Calculations on Zn2TeS in P-4m2 with Stillinger-Weber (force field) yield an enthalpy of mixing ΔH$_{mix}$ from the F$\bar{4}$3m end members ZnTe and ZnS of 46.34 meV per atom.